Computed values

formula, functional, remark, result
the gas-phase ligand exchange WCl6 + Al(N(CH3)2)3 → W(N(CH3)2)Cl5 + Al(N(CH3)2)2Cl, r2SCAN-D4//ωB97X-D3(BJ) (ωB97X-V for some structures), not checked against measurements, "ΔHTS (298 K, singlet, step 1 of 2, vs. separated reactants) -21.9 kJ mol⁻¹"
gas-phase ligand exchange Mo((CH3)3CN)2(N(CH3)2)2 + BH3 → MoH((CH3)3CN)2(N(CH3)2) + BH2N(CH3)2, ωB97M-V//ωB97X-D3(BJ), not checked against measurements, "ΔHTS (298 K, singlet, step 2 of 2, vs. separated reactants) -112.5 kJ mol⁻¹"